Computed values

According to r²SCAN+rVV10, a shorted thin-film capacitor of wurtzite-structured GaN(0001) with Zr-terminated ZrN(111) as top and bottom electrodes (8 cation planes thick, rock-salt ZrN strained to fit the film, abrupt single-domain model, at the interface that the polarization points toward) (remark: not checked against measurements; the film reconstructed here) has an areal density of contacts from the film's N to the electrode's Zr of 34.2 per nm², a shortest length of contacts from the film's N to the electrode's Zr of 2.40 Å, a mean length of contacts from the film's N to the electrode's Zr of 2.40 Å, an areal density of contacts from the film's Ga to the electrode's Zr of 34.2 per nm², a shortest length of contacts from the film's Ga to the electrode's Zr of 3.13 Å and a mean length of contacts from the film's Ga to the electrode's Zr of 3.13 Å.
According to rev-vdW-DF2, the band of the rock of GeH3 bonded to Si (mixed with the motion of the slab's own bonds; 2 modes per cell) at the reacting site before the step GeH3* → GeH* + H2(g) (at two bonded surface atoms (Si-GeH3 and Si-H)) on otherwise H-covered Si(110) (1.3 nm² cell) (remark: not checked against measurements) has an infrared intensity (per cell, field normal to the surface) of 1.5 km/mol.
According to DD-PBE0 on HSE06 geometries, the C_Si-V_Si associate in zinc-blende Si0.5Ge0.5 (an ordered alloy, charge +1, spin 1/2, about Cs symmetry, nucleus: Si with 4 Ge at 2.39 to 2.47 Å, 2.47 Å from the atom with the most spin, mean of 2 alike) (remark: sensitive to the k-mesh; the isotropic part lacks core polarization) has an isotropic ²⁹Si hyperfine coupling a of -13.5 MHz and an axial ²⁹Si hyperfine coupling b (A∥ = a + 2b) of -3.42 MHz.
According to rev-vdW-DF2//r²SCAN+rVV10, InMe3 adsorbed on amorphous HfO2 with 6.7 OH per nm² (coverage 0.84 per nm², intact) (remark: not checked against measurements; one small patch, and a learned potential made the glass) has an adsorption energy (negative if bound) of -0.93 eV.
According to LDA, tetragonal (P42/nmc) ZrO2 with Se on 1.56% of the anion sites (stress-free, Zr32O63Se cell) (remark: not checked against measurements; the tetragonal cell is distorted, and is tetragonal only on average) has a computed band gap (counting any defect levels) of 3.01 eV.
At the ωB97X-D3(BJ) level, gaseous GaMe2Et (name: ethyldimethylgallium) shows a Ga-C distance (center to ligand) of 1.976 Å, a smallest C-Ga-C angle of 119 degrees and a largest C-Ga-C angle of 121 degrees.
At the PBEsol level, the asymmetric 48.2° grain boundary (5 -7 1)/(-1 -1 1) (Σ15) in fcc Ir (remark: not checked against measurements) shows a grain boundary energy of 1.84 J/m².
According to r2SCAN, an O atom (bonded to 2 In and 2 Zn at 1.90 to 2.21 Å) in InGaZnO4 (amorphous, low density, 5.53 g/cm³) (defect-free, quenched sample 2) (remark: such values missed their lab check; a learned potential made the glass) has a quadrupole coupling C_Q of ¹⁷O of -1.36 MHz and a field-gradient asymmetry η of 0.53.